Computed values

1. Ta(110) at a terrace loading of 0.8 F/nm², etch step *TaF2 + *F → TaF3(g) (the Ta is an adatom, and takes F from the terrace), 1.23 nm^2 surface supercell: rev-vdW-DF2//r2SCAN+rVV10 (remark: not checked against measurements; a structure isn't fully relaxed) reaction energy (to the separated products) 4.02 eV, desorption energy of the gaseous product 3.27 eV, desorption energy of the gaseous product (from its lowest adsorbed form found) 3.47 eV
2. SiF2I(a) → SiF2(a) + I(a) on Ti5Si3(0001)-Si/Ti: r2SCAN+rVV10//rev-vdW-DF2 (remark: not checked against measurements; run without spin, with rev-vdW-DF2's change with spin added; the program warned about an electronic state) reaction energy (each species adsorbed separately) -1.36 eV
3. the reaction Rh(hfac)* + O* → Rh* + CF3C(O)2CHC(CF3)O* on Rh(100), hfac: hexafluoroacetylacetonate: optB88-vdW//rev-vdW-DF2 (remark: this method puts whole depositions too far uphill; a bond is so stretched that an adsorbate may be little more than its pieces) reaction energy (each species adsorbed separately) 0.59 eV
4. otherwise H-covered Si(001)-2×1, with its top layer of Ge, reaction GeH2C4H9* → GeH3* + CH2C(CH3)2(g) (β-hydride elimination; the group's β H atom goes to the Ge atom that bore the alkyl) at the two atoms of one dimer (Ge-GeH2C4H9 and Ge-H), slab area 2.36 nm² per cell: HSE06-D3(BJ)//r2SCAN+rVV10 with a ωB97M-V cluster correction (remark: not checked against measurements) reaction energy (to the separated products) 1.22 eV, reaction energy (to the adsorbed products, before desorption) 1.00 eV, desorption energy of the gaseous product 0.22 eV
5. decomposition of surface-bound CH3N(C)CHCH(O)N(CH3)CH3 to surface-bound CH3N(C)CHCH(O)N(CH2)CH3 and hydrogen adatom on Co(0001): rev-vdW-DF2 (remark: not checked against measurements) reaction energy (each species adsorbed separately) 0.02 eV
6. bond scission of adsorbed Mo(PF3)5 that gives Mo(PF3)4* and PF3* on the Si-terminated (110) surface of Mo5Si3: RPBE//rev-vdW-DF2 (remark: this method puts whole depositions too far uphill) reaction energy (each species adsorbed separately) -1.26 eV
7. otherwise clean Ge(001)-2×1 under +1.5% in-plane strain, reaction PH2* → PH* + H* (decomposition of an adsorbed fragment; the group's H moves to a surface Ge atom that is two bonds from its site, and its P atom bonds to a surface Ge atom that is two bonds from its site) at the two atoms of one dimer (Ge-PH2 and Ge-H), periodic surface cell, 2.64 nm²: HSE06-D3(BJ)//r2SCAN+rVV10 (remark: not checked against measurements) reaction energy (to the product, at the best site found) 0.01 eV
8. elementary step Al(CH3)3Cl(ads) + ZrCl3(ads) → Al(CH3)2Cl(ads) + Zr(CH3)Cl3(ads) on Al-terminated D0_23 ZrAl3(110): rev-vdW-DF2 (remark: this method puts whole depositions too far uphill) reaction energy (each species adsorbed separately) -1.18 eV
9. c(4×4)β reconstruction of clean GaAs(001), reaction SbH3(g) → SbH2* + H* (dissociative adsorption) at the two atoms of one dimer (bare As and bare As), the block's central dimer, A_cell = 1.28 nm²: r2SCAN+rVV10 (remark: not checked against measurements; other bonds change too) reaction energy (from the separated reactants to the product) 0.66 eV
10. the reaction Ir(cod)* → Ir(cyclo[CH2CH2CHCHCH2CHCHCH])* + H* on Ir(100), cod: 1,5-cyclooctadiene: rev-vdW-DF2 (remark: this method puts whole depositions too far uphill) reaction energy (each species adsorbed separately) -0.08 eV
11. (2×1)-reconstructed Si(100) carrying one Cl on every dimer atom, etch step (*Si)2(*SiCl)CCl + Cl(g) → (*Si)(*SiCl)CCl2 + *Si• (Cl• breaking the C-Si back bond, from the C side; C in place of the reacting Si atom), 1.18 nm^2 surface supercell: HSE06-D3(BJ)//r2SCAN+rVV10 (remark: not checked against measurements; other bonds change too; without the halogen atom's spin-orbit coupling) reaction energy (from the separated reactants to the product) -1.32 eV
12. elementary step CH3CH2OH* → CH3CH2O* + H* on the Ru(0001) surface precovered by 1.9 chd nm⁻², 1.59 nm² cell, chd: 1,3-cyclohexadiene: r2SCAN+rVV10//rev-vdW-DF2 (remark: not checked against measurements) reaction energy (each species adsorbed separately) -0.91 eV
13. dissociation of SiCl3N(CH3)2* into SiCl2N(CH3)2* and Cl* on the Si-terminated HfSi(210) surface (lattice parameters b < c < a): r2SCAN+rVV10//rev-vdW-DF2 (remark: not checked against measurements) reaction energy (each species adsorbed separately) -1.88 eV
14. otherwise bare InAs(110), reaction AsH2* + H* → AsH* + H2(g) (elimination from an adsorbed fragment; the group's H leaves with the other site's H, and its As atom bonds to that site) at two bonded surface atoms (In-AsH2 and As-H), periodic surface cell, 1.57 nm²: ωB97M-V//r2SCAN+rVV10 (remark: not checked against measurements; the surface rearranged as it relaxed) reaction energy (to the separated products) 0.74 eV, reaction energy (to the adsorbed products, before desorption) 0.64 eV, desorption energy of the gaseous product 0.10 eV
15. OSG network (SiCOH) of composition Si32C16O48H32 whose bridging units are 25% CH2, reaction Si-O + CH3OH → Si-OCH3 + H-O of one molecule with one Si-O bond, mean of representative bonds, n = 3: rev-vdW-DF2 on r2SCAN+rVV10 geometries (remark: the same calculation in r2SCAN+rVV10 missed its lab check on reaction energies; the glass is a bond-switching model) reaction energy (from the free gas and the empty glass, negative if favourable) 1.05 eV
16. clean a-HfO2, ligand transfer O* + BF3 → O-BF2* + F*, which hands F to a top Hf atom (originally bonded to 5 O), 1.19 nm^2 surface supercell: HSE06-D3(BJ)//r2SCAN+rVV10 (remark: not checked against measurements; one patch of a glass that a learned potential made) reaction energy (from the separated reactants to the product) -2.70 eV, reaction energy (from the separated reactants to the product, at the best site found) -3.45 eV
17. reaction Al(CH3CH(CH2)CH3)(dmap)* → Al(dmap)* + CH3CH(CH2)CH3* on Al/Cu-terminated θ-CuAl2(101), dmap: 1-dimethylamino-2-propoxide: RPBE//rev-vdW-DF2 (remark: this method puts whole depositions too far uphill) reaction energy (each species adsorbed separately) -0.01 eV
18. elementary step Si3H8(ads) + Cl(ads) → SiH3SiH2SiH2(ads) + HCl(ads) on Si-terminated Mo3Si(110) at a precoverage of 8.9 Cl nm⁻², cell cross-section 1.35 nm^2: optB88-vdW//rev-vdW-DF2 (remark: not checked against measurements; the layer rearranges into a higher form than its reference, and a lower one may exist; the surface itself rearranges; an adsorbed state may be short-lived) reaction energy (each species adsorbed separately) 0.28 eV
19. amorphous SiOCN containing 11 atomic percent hydrogen (modeled as Si40O40N18C10H14), reaction Si-N + H2S → Si-SH + H-N of one molecule with one Si-N bond, one representative 1.74 Å bond, attacked Si coordinated by 2 O and 2 N, leaving N by 3 Si at 107° and 124° to that bond: r2SCAN on r2SCAN+rVV10 geometries (remark: the same calculation in r2SCAN+rVV10 missed its lab check on reaction energies; the glass is a bond-switching model) reaction energy (from the free gas and the empty glass, negative if favourable) 2.15 eV
20. surface reaction Si2H6(ads) → 2 SiH3(ads) on Si-terminated tetragonal MoSi2(112) with 16.9 F per nm² coadsorbed, cell cross-section 1.24 nm^2: rev-vdW-DF2 (remark: not checked against measurements; the surface itself rearranges; the layer rearranges into a higher form than its reference, and a lower one may exist; the layer has a lower arrangement that the search missed; may include a further rebuilding of the surface) reaction energy (each species adsorbed separately) 1.05 eV
21. HI* dissociation into H* and I* on C6H6-covered Mo(110) (C6H6 coverage 1.7 nm⁻²), cell cross-section 1.75 nm^2: RPBE//rev-vdW-DF2 (remark: not checked against measurements) reaction energy (each species adsorbed separately) -2.35 eV
22. the reaction SiF2CH3* → CH3* + SiF2* on Si-terminated ZrSi2(021) (axes c < a < b): RPBE//rev-vdW-DF2 (remark: not checked against measurements) reaction energy (each species adsorbed separately) -0.16 eV
23. the reaction Ni(PF3)4* → Ni(PF3)3* + PF3* on Al-terminated NiAl(100): r2SCAN+rVV10//rev-vdW-DF2 (remark: this method puts whole depositions too far uphill) reaction energy (each species adsorbed separately) -3.39 eV
24. non-crystalline SiO2 with 4.1 surface OH per nm², reaction O-H* + O-VO(OiPr)2* → (O)2VO(OiPr)* + iPrOH (later ligand exchange; following O-H* + VO(OiPr)3 → O-VO(OiPr)2* + iPrOH; the grafted V is bonded to one O of the surface), periodic surface cell, 1.45 nm²: ωB97M-V//r2SCAN+rVV10 (remark: not checked against measurements; one patch of a glass that a learned potential made) reaction energy (to the separated products) 1.14 eV, reaction energy (to the adsorbed products, before desorption) 0.51 eV, desorption energy of the gaseous product 0.63 eV